The (001) facet of MgPd5As (No. 123) (top layer 2 Pd, then MgPd) was studied in DFT-r2SCAN, where its work function equals 4.95 eV.

Within DFT-r2SCAN, the (001) surface of NaAlH4 (I41/a) (ending in 2 H over NaAl) is found to have an isotropic surface stress f (tensile positive) of 0.4 N/m.